Formula  Symmetry  System  Functional  Remark  Result
c-BAs  -  Y on the B site (YB), zero net charge, vacancy-interstitial-type complex with yttrium off-center, concentration 1x10^20 cm^-3  r²SCAN + T-matrix and Boltzmann transport  this method missed its lab check  average phonon-defect relaxation rate 1/τ at 1.5 THz, mass mismatch only 0.29 ns⁻¹; average phonon-defect relaxation rate 1/τ at 2 THz, mass mismatch only 1.1 ns⁻¹; average phonon-defect relaxation rate 1/τ at 3 THz, mass mismatch only 11 ns⁻¹; average phonon-defect relaxation rate 1/τ at 4 THz, mass mismatch only 78 ns⁻¹; average phonon-defect relaxation rate 1/τ at 6 THz, mass mismatch only 30 ns⁻¹; average phonon-defect relaxation rate 1/τ at 8 THz, mass mismatch only 28 ns⁻¹
β-SiC  -  Ni on the C site (NiC), neutral point defects, number density 1·10²⁰ cm⁻³  r²SCAN + T-matrix and Boltzmann transport  this method missed its lab check  average phonon-defect relaxation rate 1/τ at 2 THz, mass mismatch only 0.20 ns⁻¹; average phonon-defect relaxation rate 1/τ at 3 THz, mass mismatch only 1.2 ns⁻¹; average phonon-defect relaxation rate 1/τ at 4 THz, mass mismatch only 5.4 ns⁻¹; average phonon-defect relaxation rate 1/τ at 6 THz, mass mismatch only 75 ns⁻¹; average phonon-defect relaxation rate 1/τ at 8 THz, mass mismatch only 130 ns⁻¹; average phonon-defect relaxation rate 1/τ at 12 THz, mass mismatch only 49 ns⁻¹
MgO  -  Be on the Mg site (BeMg), neutral, Be relaxed off-center, defect concentration 1 × 10²⁰ cm⁻³  HSE06 (partly with r²SCAN force constants) + T-matrix and Boltzmann transport  the same calculation in r2SCAN missed its lab check  average phonon-defect relaxation rate 1/τ at 2 THz, mass mismatch only 0.034 ns⁻¹; average phonon-defect relaxation rate 1/τ at 3 THz, mass mismatch only 0.17 ns⁻¹; average phonon-defect relaxation rate 1/τ at 4 THz, mass mismatch only 0.54 ns⁻¹; average phonon-defect relaxation rate 1/τ at 6 THz, mass mismatch only 2.7 ns⁻¹; average phonon-defect relaxation rate 1/τ at 8 THz, mass mismatch only 10 ns⁻¹; average phonon-defect relaxation rate 1/τ at 12 THz, mass mismatch only 17 ns⁻¹
AlSb  -  C on the Sb site (CSb), q = -1, defect density 1×10²⁰ cm⁻³, without phonon-carrier scattering  PBEsol (partly with r²SCAN force constants) + T-matrix and Boltzmann transport  the same calculation in r2SCAN missed its lab check on dopants that give free carriers  average phonon-defect relaxation rate 1/τ at 0.5 THz, mass mismatch only 0.063 ns⁻¹; average phonon-defect relaxation rate 1/τ at 1 THz, mass mismatch only 1.0 ns⁻¹; average phonon-defect relaxation rate 1/τ at 1.5 THz, mass mismatch only 8.1 ns⁻¹; average phonon-defect relaxation rate 1/τ at 2 THz, mass mismatch only 32 ns⁻¹; average phonon-defect relaxation rate 1/τ at 3 THz, mass mismatch only 140 ns⁻¹
AlN  -  Er on the Al site (ErAl), neutral point defects, number density 1·10²⁰ cm⁻³  PBEsol (partly with r²SCAN force constants) + T-matrix and Boltzmann transport  the same calculation in r2SCAN missed its lab check  average phonon-defect relaxation rate 1/τ at 2 THz, mass mismatch only 6.7 ns⁻¹; average phonon-defect relaxation rate 1/τ at 3 THz, mass mismatch only 110 ns⁻¹; average phonon-defect relaxation rate 1/τ at 4 THz, mass mismatch only 470 ns⁻¹; average phonon-defect relaxation rate 1/τ at 6 THz, mass mismatch only 77 ns⁻¹; average phonon-defect relaxation rate 1/τ at 8 THz, mass mismatch only 65 ns⁻¹; average phonon-defect relaxation rate 1/τ at 12 THz, mass mismatch only 71 ns⁻¹
zinc-blende AlP  F-43m  In on Al's site, neutral, 1e20 defects/cm³  HSE06 (partly with r²SCAN force constants) + T-matrix and Boltzmann transport  the same calculation in r2SCAN missed its lab check  average phonon-defect relaxation rate 1/τ at 1 THz, mass mismatch only 0.44 ns⁻¹; average phonon-defect relaxation rate 1/τ at 1.5 THz, mass mismatch only 3.4 ns⁻¹; average phonon-defect relaxation rate 1/τ at 2 THz, mass mismatch only 23 ns⁻¹; average phonon-defect relaxation rate 1/τ at 3 THz, mass mismatch only 210 ns⁻¹; average phonon-defect relaxation rate 1/τ at 4 THz, mass mismatch only 71 ns⁻¹; average phonon-defect relaxation rate 1/τ at 6 THz, mass mismatch only 54 ns⁻¹
beta-Si3N4  -  Ta on the Si site (TaSi), q = +1, defect density 1×10²⁰ cm⁻³, without phonon-carrier scattering  PBEsol (partly with r²SCAN force constants) + T-matrix and Boltzmann transport  the same calculation in r2SCAN missed its lab check on dopants that give free carriers; this method makes the pure crystal's conductivity far too high  average phonon-defect relaxation rate 1/τ at 2 THz, mass mismatch only 8.1 ns⁻¹; average phonon-defect relaxation rate 1/τ at 3 THz, mass mismatch only 99 ns⁻¹; average phonon-defect relaxation rate 1/τ at 4 THz, mass mismatch only 400 ns⁻¹; average phonon-defect relaxation rate 1/τ at 6 THz, mass mismatch only 130 ns⁻¹; average phonon-defect relaxation rate 1/τ at 8 THz, mass mismatch only 79 ns⁻¹; average phonon-defect relaxation rate 1/τ at 12 THz, mass mismatch only 66 ns⁻¹
β-Ga2O3  #12  As on the Ga site (AsGa), 1 × 10²⁰ charge-neutral defects per cm³ on octahedral gallium sites  PBEsol (partly with r²SCAN force constants) + T-matrix and Boltzmann transport  the same calculation in r2SCAN missed its lab check  average phonon-defect relaxation rate 1/τ at 1.5 THz, mass mismatch only 0.0029 ns⁻¹; average phonon-defect relaxation rate 1/τ at 2 THz, mass mismatch only 0.012 ns⁻¹; average phonon-defect relaxation rate 1/τ at 3 THz, mass mismatch only 0.065 ns⁻¹; average phonon-defect relaxation rate 1/τ at 4 THz, mass mismatch only 0.45 ns⁻¹; average phonon-defect relaxation rate 1/τ at 6 THz, mass mismatch only 0.33 ns⁻¹